First-principles data

| formula | system | method | remark | host-band free-carrier count per dopant |
|---|---|---|---|---|
| GaAs:Hf (F-43m, [Hf] = 1.4×10²¹ cm⁻³, 6.25% of the Ga sublattice) | neutral dopants in a periodic supercell, undoped r2SCAN lattice parameters, without SOC | r2SCAN | not checked against measurements; one dopant per cell can't show mixed charge states | 0.00 |
| Bi-doped InSb (F-43m, 9.0×10²⁰ cm⁻³, 6.25% of Sb sites substituted) | regular array of uncharged dopant atoms, r2SCAN+rVV10-optimized cell of the undoped host, spin-orbit effects omitted | TASK on r2SCAN geometries | not checked against measurements | 0.00 |
| 2H-MoS₂ (P63/mmc) substitutionally doped with tellurium to 7.7×10²⁰ cm⁻³ (2.08% of the sulfur sites) | periodically doped bulk layered solid, neutral dopants, cell held at the pristine r2SCAN+rVV10 size and shape, no spin-orbit interaction | r2SCAN on r2SCAN+rVV10 geometries | not checked against measurements | 0.00 |
| 2H-MoS₂ (P63/mmc) substitutionally doped with technetium to 7.7×10²⁰ cm⁻³ (4.17% of the molybdenum sites) | bulk layered material, dopants in the neutral charge state, periodically repeated, pristine-host r2SCAN+rVV10 cell, C2v (mm2) point symmetry at the dopant site, without SOC | LAK on r2SCAN+rVV10 geometries | not checked against measurements; another form is close in energy, and other methods may prefer it; one dopant per cell can't show mixed charge states | 0.00 |
| 2H-WSe₂ (P63/mmc) containing 2.0×10²¹ cm⁻³ substitutional O_Se defects (6.25% of Se sites) | periodically doped bulk layered solid, neutral dopants, cell held at the pristine r2SCAN+rVV10 size and shape, no spin-orbit interaction | TASK on r2SCAN+rVV10 geometries | not checked against measurements | 0.00 |
| Si3Ge (P-4m2) with Mn on 6.25% of the Ge sites (7.5×10²⁰ cm⁻³) | ordered alloy, periodic array of neutral dopants, at the undoped r2SCAN lattice, no spin-orbit coupling | r2SCAN | not checked against measurements; one dopant per cell can't show mixed charge states | 0.00 |
| Zn₂SnO₄ (P₄₁₂₂) doped to 1.5×10²¹ cm⁻³ with Hf on the Sn sublattice (12.5% of sites) | neutral dopants in a periodic supercell, undoped r2SCAN lattice parameters, without SOC | LAK on r2SCAN geometries | not checked against measurements | 0.00 |
| GaN (P63mc) with F on 6.25% of the N sites (2.7×10²¹ cm⁻³) | periodic array of neutral dopants, at the undoped r2SCAN lattice, site symmetry m, no spin-orbit coupling | r2SCAN | not checked against measurements; another form is close in energy, and other methods may prefer it; one dopant per cell can't show mixed charge states | 0.00 |
| Cl-doped InAs (F-43m, 5.6×10²⁰ cm⁻³, 3.12% of As sites substituted) | periodic array of neutral dopants, at the undoped r2SCAN+rVV10 lattice, site symmetry mm2, no spin-orbit coupling | r2SCAN | not checked against measurements; the host is distorted throughout the cell; one dopant per cell can't show mixed charge states | 0.00 |
| 2H-MoSe₂ (P63/mmc) substitutionally doped with silicon to 6.7×10²⁰ cm⁻³ (2.08% of the selenium sites) | periodically doped bulk layered solid, neutral dopants, cell held at the pristine r2SCAN+rVV10 size and shape, no spin-orbit interaction | HSE06 on r2SCAN+rVV10 geometries | not checked against measurements; one dopant per cell can't show mixed charge states | 0.00 |
| B-substituted In₂O₃ (Ia-3, 3.12% of In atoms replaced, dopant density 9.5×10²⁰ cm⁻³) | ordered array of neutral impurities, 6 nearest-neighbor O, pure host's r2SCAN lattice, local symmetry 1, spin-orbit coupling neglected | LAK on r2SCAN geometries | not checked against measurements; another form is close in energy, and other methods may prefer it | 0.00 |
| 2H-MoS₂ (P63/mmc) substitutionally doped with tin to 7.7×10²⁰ cm⁻³ (4.17% of the molybdenum sites) | bulk layered material, dopants in the neutral charge state, periodically repeated, pristine-host r2SCAN+rVV10 cell, C2v (mm2) point symmetry at the dopant site, without SOC | HSE06 on r2SCAN+rVV10 geometries | not checked against measurements; another form is close in energy, and other methods may prefer it; one dopant per cell can't show mixed charge states | 0.00 |
| 2H-WS₂ (P63/mmc) substitutionally doped with germanium to 7.7×10²⁰ cm⁻³ (2.08% of the sulfur sites) | bulk layered material, dopants in the neutral charge state, periodically repeated, pristine-host r2SCAN+rVV10 cell, 3m point symmetry at the dopant site, without SOC | TASK on r2SCAN+rVV10 geometries | not checked against measurements; another form is close in energy, and other methods may prefer it; one dopant per cell can't show mixed charge states | 0.00 |
| 2H-MoTe₂ (P63/mmc) substitutionally doped with sulfur to 2.6×10²⁰ cm⁻³ (1% of the tellurium sites) | periodically doped bulk layered solid, neutral dopants, cell held at the pristine r2SCAN+rVV10 size and shape, no spin-orbit interaction | TASK on r2SCAN+rVV10 geometries | not checked against measurements | 0.00 |
| P63mc AlN containing 1.3×10²¹ cm⁻³ of Si_Al substitutional defects (2.78% of Al sites) | periodic charge-neutral dopants, lattice of the undoped crystal from r2SCAN, site point group m, no spin-orbit coupling | LAK on r2SCAN geometries | not checked against measurements; another form is close in energy, and other methods may prefer it; one dopant per cell can't show mixed charge states | 0.00 |
| diamond (Fd-3m) with 0.781% of the C atoms replaced by Te (1.4×10²¹ cm⁻³) | without spin-orbit coupling, r2SCAN cell size and shape kept as before doping, periodically spaced neutral dopants, local point group 3m | TASK on r2SCAN geometries | not checked against measurements; another form is close in energy, and other methods may prefer it; one dopant per cell can't show mixed charge states | 0.00 |